MoRe (P3m1), at 16 GPa; optB88-vdW; density of states within about 0.2 eV of the Fermi level 1.101 states/eV per atom; mean Fermi velocity 3.927 10⁵ m/s
PbSnAs2 (R3m); PBE+D3; energy of formation 0.03 eV/atom
VMnB4 (Pmmm); PBE; density of states within about 0.4 eV of the Fermi level 0.416 states/eV per atom; largest spin moment on one atom 1.730 μB
InGaPSb (Pmm2), biaxially strained by -2.4% in the (001) plane, cell otherwise fixed; PBE; energy relative to the unstrained cell 12.80 meV/atom; mean in-plane stress, positive in tension -3.104 GPa
InGa5Sb6 (R3); PBEsol; volume 29.5 Å³/atom
In2GaAlO6 (Cm), -0.5% (100) biaxial strain; PBE; energy relative to the unstrained cell 0.395 meV/atom; mean in-plane stress, positive in tension -0.872 GPa
WMo2VTe8 (Pm), +2.4% (001) biaxial strain; PBE+D3(BJ); lattice constant a 6.469 Å; lattice constant b 3.553 Å; lattice constant c 12.88 Å; density 8.141 g/cm³; mean distance to the nearest neighbour 2.722 Å; shortest distance from Te to its first shell of neighbours 2.659 Å
InGaAlN3 (P3m1); PET-OMAD-S+D3(BJ) (machine-learned potential); shear modulus (Hill average) 80.07 GPa; Young's modulus (Hill average) 207.7 GPa; elastic constant C11 279.9 GPa; elastic constant C12 122.4 GPa; elastic constant C13 94.80 GPa; elastic constant C33 353.3 GPa